| Formula | System | Theory | Result |
|---|---|---|---|
| the first intermediate in the aqueous cleavage of the Ge-Sn bond of Ge(OH)3-SnH3 (a cluster model of GeSn) by HF2⁻ | 3 further explicit waters, etchant at 1 mol/L, associative path; at this point: adduct | B3LYP-D4/C-PCM | Ge-Sn bond distance (bond to the leaving group) 2.617 Å; Ge-F bond length (entering group) 1.954 Å; angle θ between the newly formed bond and the bond to the leaving group (LG) 90 deg |
| intermediate in the aqueous cleavage of the Ge-Sn bond of GeH3-SnH3 (a cluster model of GeSn) by water | 3 further explicit waters, in pure water, direct path with no adduct; at this point: with the bond broken and a new group on the center | B3LYP-D4/C-PCM | Ge-Sn bond distance (bond to the leaving group) 5.226 Å; Ge-O bond length (entering group) 1.893 Å; angle θ between the newly formed bond and the bond to the leaving group (LG) 68 deg |
| first transition state for cleavage of the Ge–Sn bond in the GeSn cluster model Ge(OH)3-SnH3 by OH⁻ in aqueous solution | 3 further explicit waters, etchant at 1 mol/L, associative path; at this point: Ge-O forms | B3LYP-D4/C-PCM | Ge-Sn bond distance (bond to the leaving group) 2.611 Å; imaginary frequency magnitude 99 1/cm; forming Ge–O bond distance 2.516 Å; angle between the forming bond and the leaving-group bond 81 deg |
| fourth transition state in the aqueous cleavage of the Ge-Sn bond of GeF3-SnH3 (a cluster model of GeSn) by HF2⁻ | 3 further explicit waters, etchant at 1 mol/L, associative path; at this point: H transfer | B3LYP-D4/C-PCM | Ge-Sn bond distance (bond to the leaving group) 4.593 Å; imaginary frequency magnitude 1304 1/cm |
| second intermediate along the reaction coordinate for Ge–Sn cleavage by HF2⁻ in water (GeSn modeled as a GeF3-SnH3 cluster) | 3 further explicit waters, etchant at 1 mol/L, associative path; at this point: adduct | B3LYP-D4/C-PCM | Ge-Sn bond distance (bond to the leaving group) 2.631 Å |
| first intermediate in the aqueous cleavage of the Ge-Sn bond of Ge(OH)3-SnH3 (a cluster model of GeSn) by water | 3 further explicit waters, in pure water, associative path; at this point: adduct | B3LYP-D4/C-PCM | Ge-Sn bond distance (bond to the leaving group) 2.633 Å |
| the second transition state in the aqueous cleavage of the Ge-Sn bond of GeH2(OH)-SnH3 (a cluster model of GeSn) by HF2⁻ | 3 further explicit waters, etchant at 1 mol/L, direct path with no adduct; at this point: Ge-F forms and H transfer | B3LYP-D4/C-PCM | Ge-Sn bond distance (bond to the leaving group) 4.989 Å; imaginary frequency magnitude 135 1/cm; forming Ge–F bond distance 2.339 Å; angle between the forming bond and the leaving-group bond 83 deg |